First-principles data

Q: What does rev-vdW-DF2 give for ordered WSSe0.5Te0.5 (P3m1) ((0001) in-plane biaxial strain of -3%)?
A: The energy relative to the unstrained cell is 29.23 meV/atom and the mean in-plane stress, positive in tension is -8.035 GPa.

Q: What does HSE06 hybrid DFT give for Pt2ZnGa2 (P-3m1)?
A: The elastic constant C33 is 285.3 GPa, the elastic constant C44 is 42.19 GPa, the Poisson's ratio (Hill average) is 0.346, the longitudinal speed of sound in a polycrystal is 4.233 km/s, the transverse speed of sound in a polycrystal is 2.053 km/s and the elastic Debye temperature is 270.9 K.

Q: What does mTASK give for Ag2InAsTe4 (I-4)?
A: The hole mass (harmonic mean over directions) is 0.757 m_e.

Task: estimate the DFT (PBEsol) result for manganese trifluoride (C2/c) (udud magnetic order).
Answer: mean distance to the nearest neighbour 1.910 Å